* B on Si's site near the interface of SiO2 on the polar faces of 4H-SiC, 1.5 Å into the 4H-SiC from interface 2, the C face, (000-1), of 4H-SiC against SiO2, at a site bonded to 4 C: HSE06 hybrid DFT (remark: one site in one model; this method missed its lab check; includes rebonding) vertical transition level for charge 0 to -1 above the VBM of 4H-SiC 2.57 eV, ionic relaxation energy in charge state -1 after a vertical transition from charge state 0 1.60 eV, vertical transition level for charge -1 to 0 above the VBM of 4H-SiC 0.24 eV, ionic relaxation energy in charge state 0 after a vertical transition from charge state -1 0.73 eV, ΔQ = (Σ mi ΔR_i²)^½ between charge states 0 and -1 2.6 amu^½ Å